Computed values

Cs2CeCuF6 [Fm-3m] was studied in r2SCAN+U (remark: the magnetic order is undecided), where its net moment equals 0.1 μB per atom. Hf2WO6F2 [Cmm2] was studied in r2SCAN, where its net moment equals 0.0 μB per atom. Within r2SCAN, Ru4S7Se [Pm] is found to have a net moment of 0.0 μB per atom. Within BEEF-vdW, Sc3Zr3Ni2 [Amm2] is found to have a net moment of 0.0 μB per atom. Within r2SCAN, Co2Nb2NiSi3Ti [Pnma] is found to have a net moment of 0.0 μB per atom. Within r2SCAN, ZrFe4Si2 [Pnnm] (remark: the magnetic order is undecided) is found to have a net moment of 1.3 μB per atom. C2InTa3 [P63/mmc] was studied in r2SCAN+rVV10, where its net moment equals 0.0 μB per atom. Within r2SCAN, Ag3Ba4Si20 [Pm-3n] is found to have a net moment of 0.0 μB per atom.